Q: What does r2SCAN shifted to the HSE06 gap give for Rh<sub>2</sub>CaO<sub>6</sub> (space group No. 162)?
A: The refractive index at long wavelengths is 3.59, the electronic permittivity is 12.9, the refractive index at 589 nm is 2.24, the birefringence at long wavelengths is 1.814, the birefringence at 589 nm is 1.607 and the onset of direct absorption at 1 per μm is 1.15 eV.

Task: estimate the r2SCAN+rVV10 result for Ca2Ag2USe6 (space group C2/m).
Answer: nearest neighbours (Ag–Se) 2.59 Å, nearest neighbours (U–Se) 2.71 Å and nearest neighbours (Ca–Se) 2.91 Å

Q: What does r²SCAN give for Sn<sub>3</sub>Y<sub>2</sub> (space group No. 83)?
A: The states at Fermi level with spin-orbit coupling is 0.39 per eV per atom.

Q: What does r2SCAN+rVV10 give for C<sub>20</sub>H<sub>28</sub>CuN<sub>10</sub>O<sub>8</sub> (space group No. 2)?
A: The magnetisation is 0.019 T.

Task: estimate the HSE06 result for Fe<sub>3</sub>LiO<sub>4</sub> (space group No. 2).
Answer: calculated band gap 1.4 eV

Q: What does r2SCAN shifted to the HSE06 gap give for KLiHfF6 (space group P-31c)?
A: The refractive index at long wavelengths is 1.41, the electronic permittivity is 1.99, the refractive index at 589 nm is 1.42, the birefringence at long wavelengths is 0.009, the birefringence at 589 nm is 0.009 and the Abbe number is 94.

Q: What does r2SCAN+rVV10 give for H<sub>2</sub>SeO<sub>4</sub> (space group No. 19)?
A: The bulk over shear modulus is 1.33, the longitudinal sound speed is 3.59 km/s, the transverse sound speed is 2.20 km/s, the mean sound speed is 2.43 km/s, the Debye temperature is 327 K and the minimum lattice thermal conductivity is 0.91 W/(m K).

Q: What does r²SCAN give for NbNi4Al3 (space group R-3m)?
A: The formation energy is -0.5 eV per atom.

Q: What does r²SCAN give for Fe<sub>8</sub>HfSc<sub>3</sub> (space group No. 160)?
A: The electrons per atom (filled shells, Sc 3d) is 2.0, the band centre from the Fermi level (filled shells, Sc 3d) is -1.50 eV, the electrons per atom (filled shells, Hf 5d) is 3.2, the band centre from the Fermi level (filled shells, Hf 5d) is -2.03 eV, the electrons per atom (filled shells, Fe 3d) is 6.8 and the band centre from the Fermi level (filled shells, Fe 3d) is -2.08 eV.

Q: What does r²SCAN give for PtIrHfSc (space group No. 216)?
A: The nearest neighbours (Hf–Ir) is 2.83 Å, the nearest neighbours (Hf–Pt) is 2.83 Å and the nearest neighbours (Sc–Ir) is 2.83 Å.

Q: What does r²SCAN give for Eu<sub>3</sub>LiSiO<sub>4</sub>Cl<sub>3</sub> (space group No. 53)?
A: The bulk modulus is 49 GPa.

Q: What does HSE06 give for IrZnF<sub>6</sub> (space group No. 148)?
A: The calculated band gap is 2.1 eV.